DFT results

- hydroxylated monoclinic HfO2(-111), with 2.3 terminal OH and 2.3 bridging OH per nm², surface Hf atom (bonded to 6 O, and to O of the adsorbate; 1.6 Å below the adsorbate-free surface's top heavy atom; one of 2 alike) beside intact adsorbed Si(OEt)4, coverage 0.76 per nm²: PBEsol ΔSCF on r²SCAN+rVV10 geometries (remark: its lab check passed, but had no case like this; less sure for a transition metal in a compound) Hf 4f7/2 chemical shift referenced to the substrate's own Hf 4f7/2 line -0.02 eV
- amorphous SiO2 with a surface OH density of 4.1 nm⁻², Hf atom (in C7H11HfN; bonded to N and 5 C, and to 2 O of the surface) of the adsorbed product of the step O-H* + O-Hf(C5H5)(NMe2)2* → (O)2Hf(C5H5)(NMe2)* + HNMe2 (earlier: HfCp(NMe2)3 binds at O-H and loses NMe2 as HNMe2), surface concentration Γ = 0.69 nm⁻²: PBEsol ΔSCF on r²SCAN+rVV10 geometries (remark: not checked against measurements; one small patch, and a learned potential made the glass; the surface is metastable, as it has a lower form; the product may have lower forms; less sure for a transition metal in a compound) core-level shift (CLS) of Hf 4f7/2 referenced to Hf with 3 N and 5 C bonded neighbors in the isolated HfCp(NMe2)3 molecule 1.95 eV